Within DFT-r2SCAN, a (01-11) slab of Hf2C in P-3m1 is found to have a γ_surf of 2.03 J m⁻².
Within r2SCAN+rVV10, a (001) slab of In5Ba2P5 in Pnma is found to have a γ_surf of 0.79 J m⁻².